Compound & Symmetry & Case & Functional & Remark & Result & measured \\
\hline
LaO(O$_{3}$) & #31 & - & r²SCAN+rVV10 & - & E$_{f}$ -1.77 eV atom⁻¹ & - \\
BiAsSe$_{2}$ & #166 & - & GGA-PBEsol & - & atomic volume 26.1 Å^3/atom & - \\
BiCu2O4 & I41/a & - & r²SCAN+U & - & crystal density 8.18 g/cm3; signed distance to the hull of all other phases (positive above) 20 meV/atom & - \\
Ga$_{2}$OF$_{4}$ & #165 & - & HSE & - & calculated bandgap energy 5.05 eV & - \\
SnONH & P21/m & (001) surface & r²SCAN+rVV10 & - & γ$_{surf}$ 0.28 J m-2 & - \\
Ti$_{2}$Nb$_{4}$SnTe & #47 & - & r²SCAN+rVV10 & - & atomic volume 18.1 Å^3/atom & - \\
Rb$_{2}$NaSbSe$_{2}$S$_{2}$ & #42 & - & r²SCAN+rVV10 & - & lowest zone-centre optical mode frequency 49 cm^-1; wavenumber of the highest vibrational mode at the Brillouin zone center with TO–LO splitting 372 cm^-1; mean infrared-active phonon frequency 86 cm^-1 & - \\
Ga$_{2}$GeSbAs & #44 & - & r²SCAN+rVV10 & - & shear modulus of elasticity 42 GPa; Young's modulus of elasticity 104 GPa & - \\
MgZn$_{2}$O$_{3}$ & #160 & (10$\bar{1}$1) slab & r²SCAN & may be polar & γ$_{surf}$ 1.53 J m-2 & - \\
AuGa$_{2}$ & #225 & (100) slab & r²SCAN & - & vacuum work function 4.62 eV & - \\
Hf$_{2}$Ta$_{2}$O$_{9}$ & #15 & temperature: 300, grain: 20 & HSE & - & lattice contribution to the thermal conductivity at room temperature, maximum over all directions (Boltzmann transport, HSE06) 9.20 W/mK; κ$_{L}$,avg (300 K, isotopically pure, BTE, HSE06) 7.45 W/mK; relative weight of the four-phonon channel in the scattering of phonons that carry heat, from HSE06-based Boltzmann transport at room temperature 5.0 %; HSE06 BTE mean free path Λ$_{50}$ at 50% thermal conductivity accumulation at room temperature 49.5 nm; κ$_{lat}$ (a axis, 300 K, HSE06 BTE) 5.81 W/mK; κ$_{ph}$,b (300 K, HSE06 BTE) 7.35 W/mK & - \\
Cu$_{2}$HgO$_{4}$ & #141 & - & r²SCAN+U & - & calculated bandgap energy 0.88 eV & - \\
CaNiGa3 & Pm-3m & - & r²SCAN & - & E$_{f}$ -0.33 eV atom⁻¹ & - \\
Ba$_{2}$ZrWO$_{6}$ & #225 & - & r²SCAN & - & atomic volume 14.1 Å^3/atom & - \\
Sn5Te4I & I4/m & start: r²SCAN & G₀W₀@r²SCAN & - & G0W0 electron lifetime at 2 eV 6.2 fs; G₀W₀ IMFP for 2 eV electrons 5.8 nm; G0W0 quasiparticle lifetime of holes 2 eV below the Fermi level 16.9 fs; hole IMFP at 2 eV (G0W0) 9.3 nm; G₀W₀ IMFP for 5 eV electrons 1.7 nm & - \\
o-P$_{2}$O$_{5}$ & - & - & r²SCAN & - & crystal density 2.66 g/cm3; signed distance to the hull of all other phases (positive above) 7 meV/atom; atomisation energy per atom 5.11 eV atom⁻¹ & density 2.72 g/cm³ (O-form, orthorhombic); P4O10 (phase not stated): cohesive energy 6734.3 kJ/mol (enthalpy of atomisation at 298.15 K) \\